Simulation summary

Calculations on a (001)-oriented thenardite-type cadmium orthosilicate surface (slab thickness = 5.9 Å) with r2SCAN+D3(BJ)-ATM yield a theoretical bandgap of 1.85 eV.

With mBEEF, we obtain for VPdAu (C2/c) a theoretical bandgap of 0.00 eV.

With N12, we obtain for the (010) surface of CsCuAs (C2/m) (4.1 Å film) a theoretical bandgap of 0.16 eV.

With r2SCAN+SOC, we obtain for Y2PtTe (R3m) a theoretical bandgap of 0.00 eV.